Calculated properties

compound & space group & functional & result \\
\hline
MnVF6 & #2 & HSE06 & sizes of the largest moments within atomic spheres (Mn) 4.22 μB; sizes of the largest moments within atomic spheres (V) 0.85 μB \\
Bi4CoFe3O8(AsO4)4 & #2 & HSE06 & sizes of the largest moments within atomic spheres (Fe) 4.02 μB; sizes of the largest moments within atomic spheres (Co) 2.13 μB; sizes of the largest moments within atomic spheres (O) 0.12 μB \\